DFT results

| formula | space group | theory | remark | energy of mixing from Mg3B2S6 and Mg3Al2S6 in the Pnnm structure [meV/atom] |
|---|---|---|---|---|
| Mg3AlBS6 | Pmn21 | PBE+D3(BJ) | doubtful: it includes the strain energy of another functional's geometry | 6.485 |